We ran r²SCAN+rVV10 on Na3AsSe4 (I-43m) and found that its nearest neighbours (As–Se) is 2.34 Å and its nearest neighbours (Na–Se) is 2.99 Å.